elementary step N₂H₄* → 2 NH₂* over Ru(10-15) in the presence of 1.8 coadsorbed acac ligands per nm², 1.69 nm² cell, acac: acetylacetonate
functional: rev-vdW-DF2
remark: this method missed its lab check on clean surfaces' barriers; the clean surface's cell may differ in width
energy of the transition state less that on the clean surface, both relative to the gas: -0.39 eV